With r2SCAN, we obtain for a Fe-on-Al substitution in zinc-blende aluminium antimonide (charge -1, 4 unpaired electrons) a distance of the iron atom from its nominal lattice position of 0.01 Å.